Within DFT-r2SCAN, Ta3V3N10 (Amm2) (-0.5% biaxial strain in the (001) plane) is found to have a first-shell Ta bond distance (max.) of 2.178 Å and a strain perpendicular to the (001) plane of 0.411 %.

Within rev-vdW-DF2+SOC, rhombohedral CrAs<sub>2</sub>Se<sub>6</sub> (R3) (biaxial ε<sub>∥</sub> = +2.4%, (0001) plane) is found to have an electronic DOS in a window of about ±0.2 eV centered on the Fermi energy of 0.473 states/eV per atom, a largest local spin magnetic moment μ<sub>spin</sub> of 2.391 μ_B and a maximum magnitude of the site-projected orbital moment of 0.015 μ_B.

Ti8LiPdZn2 (I4/mmm) was studied in DFT-PBEsol, where its compression modulus equals 117 GPa.

Within DFT-PBEsol, tetragonal CuTbAs<sub>2</sub> (P4/nmm) (biaxial ε<sub>∥</sub> = +1.5%, (001) plane) is found to have an electronic DOS in a window of about ±0.2 eV centered on the Fermi energy of 1.926 states/eV per atom, a spin polarization near E<sub>F</sub> of -83.68 %, a largest local spin magnetic moment μ<sub>spin</sub> of 5.915 μ_B, a ΔE vs. the undeformed cell of 4.391 meV/atom and an average in-plane stress (tensile positive) of 2.426 GPa.

Within WC, tetragonal TaNbGe (I4/mmm) is found to have an electronic DOS in a window of about ±0.2 eV centered on the Fermi energy of 0.560 states/eV per atom.

Within CHGNet 0.3.0 (machine-learned potential), Ba2BiTaO6 (R-3) (at 12 GPa) is found to have a cell volume per atom of 15.0 Å³/atom.

MgZnS2 (P3m1) was studied in DFT-HSE06, where its theoretical E<sub>gap</sub> equals 3.64 eV.

Within EV93, cubic PbHg<sub>3</sub>Te<sub>4</sub> (P-43m) (remark: doubtful: the gap is so narrow that the bands may be inverted) is found to have a directionally averaged hole effective mass (harmonic mean) of 1.238 m0.

Within DFT-PBEsol, tetragonal NiCaO<sub>2</sub> (P4/mmm) is found to have a cell volume per atom of 11.1 Å³/atom.

Within DFT-HSE06, rhombohedral Pb<sub>4</sub>GeS<sub>2</sub>Se<sub>3</sub> (R-3m) (biaxial ε<sub>∥</sub> = -0.5%, (11-20) plane) is found to have a cell volume per atom of 26.6 Å³/atom.

tetragonal SnInAu<sub>2</sub> (P4/mmm) (lattice parameters set to Au<sub>2</sub>AgSn values) was studied in HSE12s, where its theoretical E<sub>gap</sub> equals 0.00 eV.

Within LAK, tetragonal Pt<sub>5</sub>Ni<sub>3</sub>Si<sub>4</sub> (I-42m) (I-42m-type order, 42% pairs of dissimilar atoms) is found to have a theoretical E<sub>gap</sub> of 0.00 eV.

Within DFT-HSE06, hexagonal Pm<sub>2</sub>O<sub>3</sub> (remark: 4f levels left out) is found to have a theoretical lowest direct bandgap of 5.762 eV.

Within DFT-PBEsol, TiN (P63/mmc) (at 1.5 GPa) is found to have an electronic DOS in a window of about ±0.2 eV centered on the Fermi energy of 0.456 states/eV per atom.

Within vdW-DF-cx, monoclinic C<sub>6</sub>Cl<sub>4</sub>S<sub>4</sub> (P2<sub>1</sub>/c) is found to have a directionally averaged hole effective mass (harmonic mean) of 3.170 m0.

Within SevenNet-0 (machine-learned potential), triclinic SrSbVO<sub>5</sub> (P-1) (biaxial ε<sub>∥</sub> = -3%, (100) plane) is found to have a cell volume per atom of 15.6 Å³/atom.